First-principles data

Calculations on FrAsS3 in #71 with r2SCAN+rVV10 yield a net magnetization of 0.00 Bohr magnetons per atom. With r2SCAN, we obtain for Ni9Zn2Ga6Al in #191 an E_form of -0.34 eV per atom. Calculations on Mn4Ir7Ge6 in #229 with PBEsol yield a mean atomic volume of 14.8 Å³ per atom. With r2SCAN+rVV10, we obtain for CsAlO2 in #227 an E_form of -2.84 eV per atom. With r2SCAN, we obtain for a (21-30) slab of SrTa4O11 in #182 a surface formation energy of 1.24 J/m². With HSE06, we obtain for Cr2B9P13 in R3m a calculated minimum direct energy gap of 0.74 eV and a density of 3.43 g/cm³. Calculations on a (0001) slab of Sc2ZrTlP2S2 in #166 with r2SCAN yield an E_vac − EF of 3.09 eV. With HSE06, we obtain for InSiO2(AsO4) in #5 a mean atomic volume of 13.2 Å³ per atom. With r2SCAN+D4, we obtain for a (0001) slab of MoTe2 in #155 a surface formation energy of 0.13 J/m². With r2SCAN+D4, we obtain for Lu4Hf3S12 in C2/m a density of 6.06 g/cm³ and an energy above the convex hull of competing phases of 45 meV per atom. Calculations on a (103) slab of NbAg in #129 with r2SCAN yield a surface formation energy of 1.65 J/m². With r2SCAN, we obtain for Na2ZnGeS4 in #7 a mean atomic volume of 23.1 Å³ per atom. With r2SCAN, we obtain for Mn2FeO5 in #63 a net magnetization of 0.25 Bohr magnetons per atom. Calculations on Tl3AsSe3 in #160 with r2SCAN+rVV10 yield an E_form of -0.29 eV per atom. Calculations on LiPb3SiSe4Br3 in #173 with r2SCAN yield a clamped-ion permittivity ε∞ computed with the r2SCAN functional of 6.16. Calculations on TlMg3Hg4Cd8S16 in #111 with HSEsol yield a calculated band gap including spin-orbit coupling of 0.74 eV, a density of 5.25 g/cm³ and an energy above the convex hull of competing phases of 35 meV per atom. With r2SCAN+rVV10, we obtain for TlIn3P4 in #215 a density of 5.40 g/cm³, an energy above the convex hull of competing phases of 56 meV per atom and a crystal binding energy relative to isolated atoms of 3.28 eV per atom. Calculations on a (110) slab of Li2BiTaO6 in #13 with band alignment in G0W0 (on r2SCAN's bands) yield an IP (G0W0) of 8.60 eV and a G0W0 electron affinity of the most stable surface of 5.06 eV. With HSE06, we obtain for Ba24Zr3RuO31S in #99 a calculated energy band gap of 2.45 eV. Calculations on RbSnGeSiP3 in #12 with r2SCAN+rVV10 yield a weighted surface energy of the Wulff shape of 0.34 J/m², a largest {hkl} Wulff area fraction of 38 %, a flatness of the minimum-surface-energy crystal shape of 1.18, an elongation of the crystal's equilibrium form of 2.18, a Wadell sphericity of the Wulff polyhedron of 0.81 and a formation energy ΔEf for a 5 nm crystallite of -0.209 eV per atom. With HSEsol, we obtain for Ag2MgSiSe4 in I-42m a net magnetization of 0.00 Bohr magnetons per atom. Calculations on N replacing O in CuInAsO3I in #2 with the study of a defect (r2SCAN+rVV10, against HSE06's band edges, with one trapped carrier's self-interaction removed) yield a defect formation energy for a midgap Fermi level, minimized over the allowed atomic chemical potentials of 2.50 eV. With r2SCAN, we obtain for triclinic WO3 in #2 a density of 7.19 g/cm³, an energy above the convex hull of competing phases of -49 meV per atom and a crystal binding energy relative to isolated atoms of 6.44 eV per atom. Measurements on it find a density of 7.16 g/cm³ (triclinic) and a cohesive energy of 6.3084 eV per atom (triclinic, 0 K). With r2SCAN+rVV10, we obtain for BiB3O6 in #29 a net magnetization of 0.00 Bohr magnetons per atom.